Simulation summary

Within DFT-r2SCAN, GaTiTaO6 (P42nm) is found to have an E(VB) − E(VB−1) of 0.31 eV.